Compound & Space group & Case & Theory & Result \\
\hline
hcp Al & P6$_{3}$/mmc, No. 194 & substitutional As, on 1 of 36 sublattice sites & PET-MAD-S 1.6 (machine-learned potential) & substitution energy 0.67 eV \\
Ta2Nb2V3C7 & R-3m & Pb substituting for V (site 2 of 2), 11.1% Pb & r2SCAN+SOC & N(E) within ~0.4 eV of E$_{F}$ 0.433 states/eV per atom \\